DFT results

Compound, Symmetry, Case, Theory, Remark, Ru-Si bond length (most elongated bond of this type) under a tensile strain of 10% [Å], Ru-Si bond length (most elongated bond of this type) under a tensile strain of 12.5% [Å], Ru-Si bond length (most elongated bond of this type) under a tensile strain of 15% [Å], Ru-Si bond length (most elongated bond of this type) under a tensile strain of 17.5% [Å], Ru-Si bond length (most elongated bond of this type) under a tensile strain of 20% [Å], Ru-Si bond length (most elongated bond of this type) under a tensile strain of 22.5% [Å]
RuSi, #221, "under a constant hydrostatic pressure of 8 GPa, in tension along [111], other stresses relaxed, stress and strain counted from the hydrostatic state", r2SCAN, past the first instability in r2SCAN, 2.750, 2.813, 2.875, 2.938, 3.000, 3.063